Computed values

At the ωB97M-V//r2SCAN+rVV10 with a CCSD(T) cluster correction level, the reaction Si-H* + SiMe3Cl → Si-Cl* + SiHMe3 (ligand's swap with surface hydrogen) on Si(100)-(2×1), with one H on each dimer atom (1.18 nm² cell) (remark: not checked against measurements; the saddle covers only part of the step) shows a forward reaction barrier from the adsorbed state of 1.73 eV, a transition-state energy relative to the separated reactants of 1.34 eV, a reverse barrier from the adsorbed products of 1.47 eV and an energetic span of the reaction path, desorption included (largest rise from any state to a later one) of 1.73 eV. At the rev-vdW-DF2//r2SCAN+rVV10 level, the reaction GeCl4 → GeCl3* + Cl* on a-Al2O3 (7.2 OH/nm²) (in-plane cell area 1.11 nm²) (remark: r2SCAN+rVV10 missed its lab check on barriers; a lower path may exist; includes a surface proton's move; one patch of a glass that a learned potential made; the saddle may be that of another motion; the slab has a lower form) shows a transition-state energy relative to the adsorbed state of 0.82 eV. At the r2SCAN+rVV10 level, the reaction aniline → NHPh* + H* (by N-H scission) on amorphous HfO2 bearing 6.7 fluorine atoms per square nanometer (in-plane cell area 1.19 nm²) (remark: this method missed its lab check on barriers; includes a rearrangement of the surface; one patch of a glass that a learned potential made; the slab has a lower form) shows a transition-state energy relative to the adsorbed state of 1.19 eV. At the rev-vdW-DF2//r2SCAN+rVV10 level, the reaction O-H* + SiH(NMe2)3 → O-Si(NMe2)3* + H2 (first ligand exchange) on a-SiO2 (4.1 OH/nm²) (A_cell = 1.45 nm²) (remark: r2SCAN+rVV10 missed its lab check on barriers; one patch of a glass that a learned potential made) shows a barrier height ΔE‡ referenced to the adsorbed reactant state of 1.69 eV, a transition-state energy relative to the separated reactants of 0.43 eV and a reverse barrier from the adsorbed products of 1.99 eV. According to r2SCAN+rVV10, the reaction N-H* + MoO2Br2 → N-MoO2Br* + HBr on a-Si3N4 with 4.3 NH2/nm² and 4.3 NH/nm² (in-plane cell area 1.16 nm²) (remark: this method missed its lab check on barriers; its edge-sharing tetrahedra may be unusually reactive; one patch of a glass that a learned potential made; the slab has a lower form) has a transition-state energy relative to the adsorbed state of 0.52 eV and a transition-state energy relative to the separated reactants of -1.00 eV. At the HSE06-D3(BJ)//r2SCAN+rVV10 with a ωB97M-V cluster correction level, the reaction H* + H* → H2(g) (recombinative desorption) at neighbouring atoms of two dimers in one row (Si-H and C-H) on H-covered Si(001)-2×1 (2.36 nm² cell) (remark: r2SCAN+rVV10 missed its lab check on barriers) shows an activation energy Ea of 3.64 eV. At the r2SCAN+rVV10 level, the etch step (*Ge)(*GeF)(*Si)SiF → the surface without it + SiF2(g) (SiF2 leaving, with its neighbour's F) on Si0.5Ge0.5(100)-(2×1), with one F on each dimer atom (at a site where one Si atom starts bonded to F at 1.59, Si at 2.36, Ge at 2.39, Ge at 2.47 Å, 1.22 nm² cell) (remark: this method missed its lab check on barriers; for the first to leave a perfect terrace; one random arrangement of the alloy; the products lie above the transition state; the saddle covers only part of the step; the saddle may be that of another motion) shows a forward barrier measured from an intermediate of 2.90 eV.